DFT results

## cubic MgO (space group No. 225), O interstitial, defect charge of 0
r2SCAN meta-GGA results
remark: such values missed their lab check, which had only other elements
initial-state Mg 2p BE shift vs. the perfect crystal (avg. of 3 atoms, 1.9 Å from defect center): -0.13 eV
initial-state Mg 2p BE shift vs. the perfect crystal (avg. of 3 atoms, 2.7 Å from defect center): -0.13 eV
initial-state Mg 2p core-level binding energy shift relative to the pristine crystal for an atom 2.9 Å from the defect center: -0.03 eV